Computed values

When a cluster of 3 Au atoms on the clean Ti termination of TiN(111) (lowest flat-lying form) is calculated with DFT (PBEsol) (remark: the slab's magnetism may be an artefact), the min. d(Au–Au), intracluster is 2.97 Å, the minimum distance to surface Ti atoms is 2.66 Å, the Bader charge transfer from the cluster to the support (positive when the cluster loses electrons) is -2.35 e, the Hirshfeld net spin population N↑ − N↓ of the cluster is 0.0 μB and the adhesion energy relative to the free cluster frozen in its supported geometry (positive = bound) is 10.45 eV.
When Au4/Ru(0001) (lowest flat-lying form) is calculated with r²SCAN+rVV10 (remark: the program warned about an electronic state), the min. d(Au–Au), intracluster is 2.74 Å, the minimum distance to surface Ru atoms is 2.67 Å, the Bader charge transfer from the cluster to the support (positive when the cluster loses electrons) is -0.89 e, the Hirshfeld net spin population N↑ − N↓ of the cluster is 0.0 μB and the adhesion energy relative to the free cluster frozen in its supported geometry (positive = bound) is 9.54 eV.